second transition state in the aqueous cleavage of the Si-N bond of SiH(NH2)2-NHSiH3 (a cluster model of hydrogen-rich nitride or polysilazane) by F⁻, 3 further explicit waters, etchant at 1 mol/L, associative path; at this point: H transfer / ωB97M-V/SMD//B3LYP-D4 / Si-N WBO (bond to leaving group): 0.47 / charge of the central Si in Knizia's intrinsic atomic orbital scheme: 1.54 e / IAO atomic charge on the departing N atom: -1.05 e
second transition state for cleavage of the Si-N bond in the silicon nitride cluster model Si(NH2)2F-N(SiH3)2 by aqueous OH⁻, 3 further explicit waters, etchant at 1 mol/L, associative path; at this point: Si-N breaks / ωB97M-V/SMD//B3LYP-D4 / Si-N WBO (bond to leaving group): 0.16 / charge of the central Si in Knizia's intrinsic atomic orbital scheme: 1.85 e / IAO atomic charge on the departing N atom: -1.36 e
the first intermediate in the aqueous cleavage of the Si-N bond of SiF3-N(SiH3)2 (a cluster model of silicon nitride) by HF with H3PO4, 3 further explicit waters, etchant at 1 mol/L, its parts already together, associative path; at this point: adduct / ωB97M-V/SMD//B3LYP-D4 / Si-N WBO (bond to leaving group): 0.75 / charge of the central Si in Knizia's intrinsic atomic orbital scheme: 1.99 e / IAO atomic charge on the departing N atom: -1.33 e
third intermediate in the aqueous cleavage of the Si-N bond of Si(NH2)3-NHBH2 (a cluster model of SiBN) by acid hydrolysis with H3O⁺, 3 further explicit waters, etchant at 1 mol/L, associative path; at this point: adduct / ωB97M-V/SMD//B3LYP-D4 / Si-N WBO (bond to leaving group): 0.60 / charge of the central Si in Knizia's intrinsic atomic orbital scheme: 1.75 e / IAO atomic charge on the departing N atom: -0.91 e
the fourth transition state in the aqueous cleavage of the Si-N bond of Si(NH2)2F-NHSiH3 (a cluster model of silicon nitride) by NH2O⁻, 3 further explicit waters, etchant at 1 mol/L, associative path; at this point: H transfer / ωB97M-V/SMD//B3LYP-D4 / Si-N WBO (bond to leaving group): 0.49 / charge of the central Si in Knizia's intrinsic atomic orbital scheme: 1.75 e / IAO atomic charge on the departing N atom: -1.03 e
second intermediate in the aqueous cleavage of the Si-N bond of Si(NH2)3-NHSiH3 (a cluster model of silicon nitride) by H2O2 (keeping its O-O bond), 3 further explicit waters, etchant at 1 mol/L, associative path; at this point: adduct / ωB97M-V/SMD//B3LYP-D4 / Si-N WBO (bond to leaving group): 0.41 / charge of the central Si in Knizia's intrinsic atomic orbital scheme: 1.72 e / IAO atomic charge on the departing N atom: -0.94 e / WBI(Si–O, new bond): 0.64
fourth intermediate in the aqueous cleavage of the Si-N bond of Si(NH2)2(OH)-NHSiH3 (a cluster model of silicon nitride) by HF with HCl, 3 further explicit waters, etchant at 1 mol/L, its parts already together, associative path; at this point: adduct / ωB97M-V/SMD//B3LYP-D4 / Si-N WBO (bond to leaving group): 0.46 / charge of the central Si in Knizia's intrinsic atomic orbital scheme: 1.81 e / IAO atomic charge on the departing N atom: -0.93 e / WBI(Si–F, new bond): 0.49
second intermediate in the aqueous cleavage of the Si-N bond of Si(NHSiH3)3-NH2 (a cluster model of silicon nitride) by H3PO4 with H3O⁺, 3 further explicit waters, etchant at 1 mol/L, its parts already together, associative path; at this point: adduct / ωB97M-V/SMD//B3LYP-D4 / Si-N WBO (bond to leaving group): 0.43 / charge of the central Si in Knizia's intrinsic atomic orbital scheme: 1.72 e / IAO atomic charge on the departing N atom: -0.77 e / WBI(Si–O, new bond): 0.51
the fifth transition state in the aqueous cleavage of the Si-N bond of Si(NH2)2F-NHSiH3 (a cluster model of silicon nitride) by two HF, 3 further explicit waters, etchant at 1 mol/L, its parts already together, associative path; at this point: Si-N breaks / ωB97M-V/SMD//B3LYP-D4 / Si-N WBO (bond to leaving group): 0.07 / charge of the central Si in Knizia's intrinsic atomic orbital scheme: 1.94 e / IAO atomic charge on the departing N atom: -1.02 e
the second transition state in the aqueous cleavage of the Si-N bond of Si(NH2)3-NH2 (a cluster model of silicon nitride) by HF with HCl, 3 further explicit waters, etchant at 1 mol/L, its parts already together, associative path; at this point: Si-N breaks / ωB97M-V/SMD//B3LYP-D4 / Si-N WBO (bond to leaving group): 0.06 / charge of the central Si in Knizia's intrinsic atomic orbital scheme: 1.89 e / IAO atomic charge on the departing N atom: -0.87 e
the third transition state in the aqueous cleavage of the Si-N bond of Si(NH2)3-NHCH3 (a cluster model of SiCN) by water (helped by H3PO4), 3 further explicit waters, etchant at 1 mol/L, associative path; at this point: Si-N breaks / ωB97M-V/SMD//B3LYP-D4 / Si-N WBO (bond to leaving group): 0.09 / charge of the central Si in Knizia's intrinsic atomic orbital scheme: 1.81 e / IAO atomic charge on the departing N atom: -0.70 e
the second intermediate in the aqueous cleavage of the Si-N bond of Si(OH)2-NH in the ring Si(OH)2NH(SiH2NH)3 (a cluster model of silicon nitride) by water, 3 further explicit waters, in pure water, associative path; at this point: adduct / ωB97M-V/SMD//B3LYP-D4 / Si-N WBO (bond to leaving group): 0.39 / charge of the central Si in Knizia's intrinsic atomic orbital scheme: 1.80 e / IAO atomic charge on the departing N atom: -0.93 e
third transition state in the aqueous cleavage of the Si-N bond of Si(NH2)(OH)2-N(SiH3)2 (a cluster model of silicon nitride) by water, 3 further explicit waters, in pure water, associative path; at this point: Si-N breaks and H transfer / ωB97M-V/SMD//B3LYP-D4 / Si-N WBO (bond to leaving group): 0.34 / charge of the central Si in Knizia's intrinsic atomic orbital scheme: 1.83 e / IAO atomic charge on the departing N atom: -1.12 e
first intermediate in the aqueous cleavage of the Si-N bond of Si(NH2)3-NHSiF3 (a cluster model of silicon nitride) by water, 3 further explicit waters, in pure water, associative path; at this point: adduct / ωB97M-V/SMD//B3LYP-D4 / Si-N WBO (bond to leaving group): 0.66 / charge of the central Si in Knizia's intrinsic atomic orbital scheme: 1.72 e / IAO atomic charge on the departing N atom: -1.26 e / WBI(Si–O, new bond): 0.34
third transition state in the aqueous cleavage of the Si-N bond of SiF3-NHSiH3 (a cluster model of silicon nitride) by water (helped by ethylenediamine), 3 further explicit waters, etchant at 1 mol/L, associative path; at this point: H transfer / ωB97M-V/SMD//B3LYP-D4 / Si-N WBO (bond to leaving group): 0.58 / charge of the central Si in Knizia's intrinsic atomic orbital scheme: 1.99 e / IAO atomic charge on the departing N atom: -1.04 e
third intermediate in the aqueous cleavage of the Si-N bond of Si(NH2)3-NH2 (a cluster model of silicon nitride) by water (helped by NH3), 3 further explicit waters, etchant at 1 mol/L, associative path; at this point: adduct / ωB97M-V/SMD//B3LYP-D4 / Si-N WBO (bond to leaving group): 0.32 / charge of the central Si in Knizia's intrinsic atomic orbital scheme: 1.73 e / IAO atomic charge on the departing N atom: -0.78 e / WBI(Si–O, new bond): 0.65
third activated complex formed as water breaks the Si–N bond of Si(NH2)(OH)2-NH2 (a cluster mimicking silicon nitride) with the help of H3PO4 in an aqueous medium, 3 further explicit waters, etchant at 1 mol/L, associative path; at this point: 2 H transfers / ωB97M-V/SMD//B3LYP-D4 / Si-N WBO (bond to leaving group): 0.40 / charge of the central Si in Knizia's intrinsic atomic orbital scheme: 1.83 e / IAO atomic charge on the departing N atom: -0.77 e
fifth transition state in the aqueous cleavage of the Si-N bond of Si(NH2)F2-N(SiH3)2 (a cluster model of silicon nitride) by HF with H3O⁺, 3 further explicit waters, etchant at 1 mol/L, its parts already together, associative path; at this point: Si-N breaks / ωB97M-V/SMD//B3LYP-D4 / Si-N WBO (bond to leaving group): 0.11 / charge of the central Si in Knizia's intrinsic atomic orbital scheme: 1.98 e / IAO atomic charge on the departing N atom: -1.15 e
the fourth intermediate in the aqueous cleavage of the Si-N bond of Si(NHSiH3)(NH2)2-NHSiH3 (a cluster model of silicon nitride) by HF with H3O⁺, 3 further explicit waters, etchant at 1 mol/L, its parts already together, associative path; at this point: adduct / ωB97M-V/SMD//B3LYP-D4 / Si-N WBO (bond to leaving group): 0.44 / charge of the central Si in Knizia's intrinsic atomic orbital scheme: 1.77 e / IAO atomic charge on the departing N atom: -0.93 e
fifth transition state in the aqueous cleavage of the Si-N bond of Si(NH2)F2-NHSiH3 (a cluster model of silicon nitride) by HF with H3O⁺, 3 further explicit waters, etchant at 1 mol/L, its parts already together, associative path; at this point: Si-N breaks / ωB97M-V/SMD//B3LYP-D4 / Si-N WBO (bond to leaving group): 0.04 / charge of the central Si in Knizia's intrinsic atomic orbital scheme: 2.01 e / IAO atomic charge on the departing N atom: -1.02 e
the third transition state in the aqueous cleavage of the Si-N bond of Si(NHSiH3)2F-NHSiH3 (a cluster model of silicon nitride) by water (helped by NH3), 3 further explicit waters, etchant at 1 mol/L, associative path; at this point: Si-N breaks / ωB97M-V/SMD//B3LYP-D4 / Si-N WBO (bond to leaving group): 0.15 / charge of the central Si in Knizia's intrinsic atomic orbital scheme: 1.84 e / IAO atomic charge on the departing N atom: -0.99 e
first intermediate in the aqueous cleavage of the Si-N bond of Si(NH2)3-NHSiH3 (a cluster model of silicon nitride) by F⁻ with NH4⁺, 3 further explicit waters, etchant at 1 mol/L, its parts already together, associative path; at this point: adduct / ωB97M-V/SMD//B3LYP-D4 / Si-N WBO (bond to leaving group): 0.73 / charge of the central Si in Knizia's intrinsic atomic orbital scheme: 1.73 e / IAO atomic charge on the departing N atom: -1.18 e / WBI(Si–F, new bond): 0.37
the seventh transition state in the aqueous cleavage of the Si-N bond of SiF2-NH in the ring SiF2NH(SiH2NH)2 (a cluster model of silicon nitride) by acid hydrolysis with H3O⁺, 3 further explicit waters, etchant at 1 mol/L, associative path; at this point: Si-N breaks / ωB97M-V/SMD//B3LYP-D4 / Si-N WBO (bond to leaving group): 0.11 / charge of the central Si in Knizia's intrinsic atomic orbital scheme: 1.93 e / IAO atomic charge on the departing N atom: -1.01 e
the second intermediate in the aqueous cleavage of the Si-N bond of SiF3-NHSiH3 (a cluster model of silicon nitride) by acetic acid, 3 further explicit waters, etchant at 1 mol/L, associative path; at this point: adduct / ωB97M-V/SMD//B3LYP-D4 / Si-N WBO (bond to leaving group): 0.70 / charge of the central Si in Knizia's intrinsic atomic orbital scheme: 1.96 e / IAO atomic charge on the departing N atom: -1.17 e / WBI(Si–O, new bond): 0.67
second intermediate in the aqueous cleavage of the Si-N bond of Si(OH)3-NHSiH3 (a cluster model of silicon nitride) by H2O2 (keeping its O-O bond), 3 further explicit waters, etchant at 1 mol/L, associative path; at this point: adduct / ωB97M-V/SMD//B3LYP-D4 / Si-N WBO (bond to leaving group): 0.40 / charge of the central Si in Knizia's intrinsic atomic orbital scheme: 1.85 e / IAO atomic charge on the departing N atom: -0.94 e
first intermediate in the aqueous cleavage of the Si-N bond of Si(OH)2-NH in the ring Si(OH)2NH(SiH2NH)3 (a cluster model of silicon nitride) by acid hydrolysis with H3O⁺, 3 further explicit waters, etchant at 1 mol/L, associative path; at this point: adduct / ωB97M-V/SMD//B3LYP-D4 / Si-N WBO (bond to leaving group): 0.45 / charge of the central Si in Knizia's intrinsic atomic orbital scheme: 1.81 e / IAO atomic charge on the departing N atom: -0.94 e
sixth intermediate in the aqueous cleavage of the Si-N bond of Si(NH2)2F-NHSiH3 (a cluster model of silicon nitride) by water (helped by H2PO4⁻), 3 further explicit waters, etchant at 1 mol/L, associative path; at this point: adduct / ωB97M-V/SMD//B3LYP-D4 / Si-N WBO (bond to leaving group): 0.65 / charge of the central Si in Knizia's intrinsic atomic orbital scheme: 1.80 e / IAO atomic charge on the departing N atom: -1.19 e
the second intermediate in the aqueous cleavage of the Si-N bond of Si(CH3)2(NH2)-NHSiH3 (a cluster model of SiCN) by HF, 3 further explicit waters, etchant at 1 mol/L, associative path; at this point: adduct / ωB97M-V/SMD//B3LYP-D4 / Si-N WBO (bond to leaving group): 0.47 / charge of the central Si in Knizia's intrinsic atomic orbital scheme: 1.64 e / IAO atomic charge on the departing N atom: -0.97 e / WBI(Si–F, new bond): 0.57
the second intermediate in the aqueous cleavage of the Si-N bond of Si(OH)3-NH2 (a cluster model of silicon nitride) by acid hydrolysis with H3O⁺, 3 further explicit waters, etchant at 1 mol/L, associative path; at this point: adduct / ωB97M-V/SMD//B3LYP-D4 / Si-N WBO (bond to leaving group): 0.42 / charge of the central Si in Knizia's intrinsic atomic orbital scheme: 1.87 e / IAO atomic charge on the departing N atom: -0.77 e
second transition state in the aqueous cleavage of the Si-N bond of SiF3-N(SiH3)2 (a cluster model of silicon nitride) by HF with acetic acid, 3 further explicit waters, etchant at 1 mol/L, its parts already together, associative path; at this point: H transfer / ωB97M-V/SMD//B3LYP-D4 / Si-N WBO (bond to leaving group): 0.61 / charge of the central Si in Knizia's intrinsic atomic orbital scheme: 2.02 e / IAO atomic charge on the departing N atom: -1.22 e
intermediate in the aqueous cleavage of the Si-N bond of Si(OH)3-NHSi(OH)3 (a cluster model of silicon nitride) by acid hydrolysis with H3O⁺, 3 further explicit waters, etchant at 1 mol/L, associative path; at this point: adduct / ωB97M-V/SMD//B3LYP-D4 / Si-N WBO (bond to leaving group): 0.43 / charge of the central Si in Knizia's intrinsic atomic orbital scheme: 1.87 e / IAO atomic charge on the departing N atom: -0.96 e
the second transition state in the aqueous cleavage of the Si-N bond of Si(OH)3-N(CH3)2 (a cluster model of SiCN) by HF, 3 further explicit waters, etchant at 1 mol/L, associative path; at this point: Si-N breaks and H transfer / ωB97M-V/SMD//B3LYP-D4 / Si-N WBO (bond to leaving group): 0.09 / charge of the central Si in Knizia's intrinsic atomic orbital scheme: 1.97 e / IAO atomic charge on the departing N atom: -0.51 e